crystal  case  method  remark  transition level above valence band of monoclinic HfO2 (+1/0) [eV]
O vacancy near the interface of monoclinic HfO2(001) on amorphous SiO2  site in the amorphous SiO2 film, 3.5 Å off interface 2, CN = 2 (Si)  r2SCAN  one site in one model; a metastable level in HSE06; the same calculation in HSE06 missed its lab check  0.46